Computed values

fluorite-type nickel disilicide, Co substituting for Si, 1 in every 32 substituted by PET-OMat-S (machine-learned potential) => substitution energy -0.4 eV
PdCr2Te4 (I41/amd), neutral Te-on-Cr antisite, 28-atom cell by DFT-r2SCAN => mean outward shift of the defect site's first shell of neighbours 0.231 Å, largest shift of a host atom 0.264 Å
beta-zinc diphosphide, Cu substituting for Zn (site 1 of 2), 1 in every 8 substituted by DFT (LDA) (remark: doubtful) => substitution energy 0.3 eV
Ni7PtSn8 (P-3m1) by DFT-r2SCAN => density 9.250 g/cm³, mean distance to the nearest neighbour 2.570 Å, lattice constant a 7.944 Å, lattice constant c 5.110 Å, mean distance from Pt to its 8 nearest neighbours 2.666 Å, mean distance from Ni to its 8 nearest neighbours 2.600 Å
SrSnS2F(100) (P4/nmm, No. 129), 3.9 Å thick layer by DFT-HSE06 => density of states within about 0.2 eV of the Fermi level 0.364 states/eV per atom
La4N2SSe2 (C2/m, No. 12) by DFT-r2SCAN (remark: doubtful) => mean electron mass 0.87 m_e
HfRh4Zn2Al (P4/mmm), Pt substituting for Rh, 1 in 16 by BEEF-vdW => density of states within about 0.4 eV of the Fermi level 0.230 states/eV per atom
MnFe4PtNi2 (Cm), (010) surface, 6.8 Å film by DFT-HSE06 => theoretical band gap 0.0 eV
LiO2Cl (P42/ncm, No. 138) by rev-vdW-DF2 => mean electron mass 1.12 m_e
BaZn3P3 (Pm-3n, No. 223), Cd substituting for Zn, 1 in every 12 substituted by DFT-PBEsol => density of states within about 0.4 eV of the Fermi level 0.186 states/eV per atom
MoCu5 (P4/mmm), (110) surface, 9.0 Å film by rMS-RPBEl (remark: doubtful: it includes the strain energy of another functional's geometry) => surface energy 1.9 J/m2
Mg3RhGa2 (Immm) by BEEF-vdW (remark: doubtful: it includes the strain energy of another functional's geometry) => energy of formation -0.3 eV/atom